First-principles data

GGA-PBE run on orthorhombic In4O4SSe [Pmmm], +2% (001) biaxial strain (remark: doubtful) finished: average DOS within approximately ±0.2 eV of the Fermi level = 0.030 states/eV per atom